First-principles data

Crystal	System	Functional	Remark	Bader effective charge of hafnium in the ground state [e]	Bader charge on Hf in the core-hole state, including the charge of the hole [e]
bare (001) surface of monoclinic HfO2	surface Hf atom (bonded to 6 O; 0.9 Å below the adsorbate-free surface's top heavy atom) beside reacted H2S (split into SH (on Hf) and H (on O)), adsorbed at a surface density of 0.95 × 10¹⁴ per cm²	r2SCAN on r2SCAN+rVV10 geometries	the surface is metastable, as it has a lower form; other products may be lower	2.65	2.79